formula	symmetry	method	lattice parameter a [Å]	cell parameter along the b axis [Å]	lattice parameter c [Å]	theoretical density [g/cm^3]	mean nearest-neighbour (NN) spacing [Å]	shortest center-to-vertex distance in the Re coordination polyhedron [Å]
ScTaV$_{2}$Re$_{2}$	#44	DFT (PBEsol)	5.086	5.149	7.206	12.32	2.690	2.552